First-principles data

tetragonal dihafnium silicide in I4/mcm by DFT (r2SCAN) → minimum optical phonon frequency ω_min at the Γ point (imaginary modes negative) 110.7 1/cm
Na2CdBr4 in Cmmm by r²SCAN+D4 → minimum optical phonon frequency ω_min at the Γ point (imaginary modes negative) 52.56 1/cm, average electronic part of the relative permittivity 3.037, long-wavelength refractive index n_∞ averaged over polarisation directions 1.743
rhombohedral rhenium diboride in R-3m, (10-10) plane strained biaxially by +1.6% by PET-OMAD-S (machine-learned potential) → minimum optical phonon frequency ω_min at the Γ point (imaginary modes negative) 83.53 1/cm
CsRbLi2S2 in P4mm by DFT (r2SCAN) → minimum optical phonon frequency ω_min at the Γ point (imaginary modes negative) 65.39 1/cm, average electronic part of the relative permittivity 3.678, long-wavelength refractive index n_∞ averaged over polarisation directions 1.918, birefringence (n_e − n_o) -0.037